Calculated properties

Within LAK on r2SCAN geometries, an O atom (bonded to 3 Ga; 2.65 Å from the defect) at interstitial H (charge -1; as a hydroxyl; nearest metals Ga at 2.4 Å, Ga at 2.6 Å, Zn at 2.7 Å, Ga at 2.8 Å and Ga at 2.8 Å) in amorphous GaZnO_x (Ga/Zn = 1/1) (remark: such values missed their lab check; a learned potential made the glass; metals trap two of the electrons) is found to have a nuclear quadrupole coupling constant C_Q of ¹⁷O of 5.37 MHz. Within PBEsol ΔSCF on r2SCAN+rVV10 geometries, a surface Co atom (bonded to 9 Co, and to Cl of the adsorbate; 0.1 Å above the adsorbate-free surface's top heavy atom; one of 3 alike) beside adsorbed atomic Cl on adsorbate-free Co (0001) facet (surface coverage 1.19 nm⁻²) (remark: about the mean of a spin-split line) is found to have a ΔEB(Co 2p3/2) relative to the substrate line of -0.21 eV. Within r²SCAN, an O atom (bonded to 3 In and 1 Ga; to 2 In, 1 Ga and 1 Zn without the defect; 3.10 Å from the defect) at an O vacancy with one H 4.2 Å away (charge -1; as H on metal; the missing O was bonded to 1 In and 3 Zn; the metals nearest to the vacant site are Ga at 1.5 Å, In at 1.8 Å, Zn at 2.5 Å, Zn at 2.6 Å and Zn at 3.3 Å) in a-In–Ga–Zn–O with cation ratio In:Ga:Zn = 1:1:4 (remark: not checked against measurements; a learned potential made the glass; metals trap two of the electrons, and in HSE06 such forms are almost never as stable as charge +1; without the cell's charged background, about 0.2 eV higher per unit of positive charge; with the core hole its sign may differ) is found to have an initial-state contribution to the O 1s binding energy shift from the average over O atoms in the defect-free film of -0.27 eV and an initial-state chemical shift of the O 1s XPS binding energy from the same atom's defect-free value of -0.49 eV. Within harmonic transition-state theory on rev-vdW-DF2, the reaction Ru(acac)2(CO)2* → Ru(acac)2(CO)* + CO* on Al-terminated RuAl(100) precovered with 11.2 H per nm² (1.61 nm² cell, acac: acetylacetonate) (remark: this method missed its lab check on clean surfaces' barriers; may be too fast, as any rise to the separated fragments isn't counted) is found to have a 200 °C forward rate constant, log10(k/s⁻¹) of 2.5, a 300 °C forward rate constant, log10(k/s⁻¹) of 4.5 and a 400 °C forward rate constant, log10(k/s⁻¹) of 5.8. Within rev-vdW-DF2, Rh(CH2CHCH2)3* + O* → Rh(CH2CHCH2)2* + CH2CH(CH2)O* on Rh(211) (7.9 O/nm² precoverage) (1.78 nm² of surface per periodic cell) (remark: this method missed its lab check on clean surfaces' barriers; the layer rearranges into a higher form than its reference, and a lower one may exist; the barrier may be far too high, as the path may not begin at the reactant's lowest pose; the surface itself rearranges; only an estimate, as no saddle converged) is found to have a ΔE‡ from the separately adsorbed reactants of 2.35 eV. Within r²SCAN, interstitial Fe in α-Al2O3 (R-3c) (net spin 2 μB at charge +2 and 3 μB at charge +1, in a metastable form at charge +2) (remark: a lower electronic state was found; such values missed their lab check) is found to have a Franck–Condon relaxation energy in charge state +2 after a vertical transition from charge state +1 of 1.39 eV, a S (q = +2, from the q = +1 geometry) of 17, a ħω_eff, charge state q = +2, along the +2/+1 configuration coordinate of 74 meV, a Franck–Condon relaxation energy in charge state +1 after a vertical transition from charge state +2 of 1.43 eV, a S (q = +1, from the q = +2 geometry) of 18 and a ħω_eff, charge state q = +1, along the +2/+1 configuration coordinate of 74 meV. the Si-N cleavage reaction in the SiN_x wet etch by aqueous HF (model cluster Si(NHSiH3)2(NH2)-NHSiH3) (3 additional explicit water molecules, 1 M etchant, associative mechanism) was studied in r2SCAN-D4/SMD//B3LYP-D4 (remark: this method missed its lab check), where its Gibbs energy ΔG of the 2nd intermediate (addition complex) relative to the infinitely separated reactants at 25 °C equals 15.5 kJ/mol, its ΔG‡ for H transfer via TS3 measured from the separated reactants at 25 °C equals 17.7 kJ/mol and its relative free energy ΔG of the adduct INT3 at 25 °C with the separated reactants as reference equals -11.7 kJ/mol. Al on Hf's site next to Lu on Hf's site in monoclinic HfO2 (P21/c) (charge -1, spin 1/2, about C1 symmetry, nucleus: Al with 6 O at 1.85 to 2.16 Å, part of the defect, 1.89 Å from the atom with the most spin) was studied in DD-PBE0 on HSE06 geometries (remark: this charge is never the stable one; the isotropic part lacks core polarization), where its isotropic component of the aluminum-27 hyperfine interaction equals -13.2 MHz and its b(²⁷Al) = (A∥ − A_iso)/2 equals 0.84 MHz.